Calculated properties

Q: What does r²SCAN give for a La2Y3(10-11) slab (space group No. 166) (9.3 Å thick)?
A: The vacuum work function is 3.01 eV.

Task: estimate the AM05 result for a neutral Cd vacancy (next to 3 Se and 1 Te) in Cd3ZnSe2Te2 (space group R3m) (32-atom cell, from the pure elements) (remark: doubtful: it includes the strain energy of another functional's geometry).
Answer: formation energy E_f 2.90 eV

Q: What does r²SCAN give for a substitutional gold impurity at the copper site (site 3 of 4) in HfZrCu6 (space group No. 25) (1 out of 24)?
A: The D(E) averaged from about 0.4 eV below to about 0.4 eV above E_F is 0.447 states/eV per atom.

Task: estimate the HSE12 result for a Sr2Ca(110) slab (space group No. 139) (8.7 Å thick).
Answer: D(E) averaged from about 0.2 eV below to about 0.2 eV above E_F 0.983 states/eV per atom

Task: estimate the r²SCAN+rVV10 result for a substitutional cadmium impurity at the indium site in InAl5P2As4 (space group No. 6) (1 out of 4) (remark: doubtful: the moment doesn't fit the electron count, so bands are partly filled on this k-mesh).
Answer: calculated largest energy gap near the Fermi level 1.032 eV and calculated E_LUMO − E_HOMO 0.000 eV

Task: estimate the HSE result for a CsLaTe2(11-20) slab (space group No. 166) (7.0 Å thick).
Answer: nearest-neighbor distance averaged over all atoms 3.303 Å, extent of the slab's atomic coordinates along the surface normal 5.439 Å and minimum nearest-neighbour distance 3.063 Å

Q: What does GGA-PBEsol give for the (11-20) surface of Mn4NiAuN2 (space group P-6m2) (5.6 Å film)?
A: The specific surface energy is 2.02 J/m2.

Task: estimate the BLYP result for the (100) surface of InAu3Sn (space group Pmmn) (7.4 Å film).
Answer: calculated VBM–CBM gap 0.00 eV

Task: estimate the GGA-PBEsol result for a BeCdSn2As4(100) slab (space group No. 82) (5.8 Å thick).
Answer: electron affinity χ 4.36 eV

Task: estimate the r²SCAN+D3(BJ) result for a neutral missing tantalum atom (site 3 of 3) in Ta3MoS7Se (space group No. 160) (36-site supercell).
Answer: D(E) averaged from about 0.4 eV below to about 0.4 eV above E_F 0.496 states/eV per atom

Task: estimate the MACE-MPA-0 (machine-learned potential) result for a substitutional oxygen impurity at the nitrogen site (next to 5 Ti and 1 Zr) in ZrTi4N5 (space group No. 87) (1 out of 15).
Answer: ΔE_sub -1.75 eV

Task: estimate the GGA-PBEsol result for a BaPdSi3(100) slab (space group No. 107) (4.4 Å thick).
Answer: D(E) averaged from about 0.2 eV below to about 0.2 eV above E_F 0.551 states/eV per atom

Q: What does HSE give for a substitutional iron impurity at the nickel site in Ni2Cu4Al9 (space group No. 164) (1 out of 6)?
A: The ΔE_sub is 1.73 eV.

Task: estimate the AM05 result for a substitutional hafnium impurity at the scandium site in ScCo (space group No. 221) (1 out of 16) (remark: doubtful: it includes the strain energy of another functional's geometry).
Answer: ΔE_sub -0.33 eV

Q: What does HSE give for a SrSeO3(100) slab (space group No. 62) (6.2 Å thick)?
A: The calculated E_g^dir is 5.686 eV.

Q: What does GGA-PBEsol give for a neutral missing gold atom in TiAuZnGa (space group No. 47) (32-site supercell)?
A: The D(E) averaged from about 0.4 eV below to about 0.4 eV above E_F is 0.642 states/eV per atom.